P solute at the Rh Σ5(210)[001] STGB (fcc), solute coverage 1.24 atoms/nm² by DFT (r2SCAN) (remark: this method missed its lab check) -> segregation energy from its most stable site in bulk Rh (negative if bound) (most stable site) -1.89 eV